Calculated properties

Q: What does MACE-MPA-0 (machine-learned potential) give for MgHgBeS3 (P3m1)?
A: The mean atomic volume is 21.5 Å^3/atom.

Q: What does SevenNet-0 (machine-learned potential) give for CuGaTe2 (Fdd2)?
A: The mean atomic volume is 28.1 Å^3/atom.

Task: estimate the LDA result for Mn2FeRuNi2Ga2 (P-4m2, tetragonal).
Answer: mean atomic volume 11.5 Å^3/atom

Q: What does HSE06+D3 give for InSb5Se4Te5 (Cm)?
A: The mean atomic volume is 30.1 Å^3/atom.

Q: What does PBEsol give for Mg2CdAg3Cu2 (C222)?
A: The mean atomic volume is 16.0 Å^3/atom.

Task: estimate the PET-MAD-S 1.6 (machine-learned potential) result for ordered PdSe0.875S0.125 (P1, triclinic).
Answer: mean atomic volume 19.6 Å^3/atom

Q: What does MACE-MPA-0 (machine-learned potential) give for Cr3MoFe2 (Amm2, orthorhombic)?
A: The mean atomic volume is 12.5 Å^3/atom.

Task: estimate the r²SCAN result for La12AgAu2Zn6Al3 (C2, monoclinic).
Answer: mean atomic volume 27.0 Å^3/atom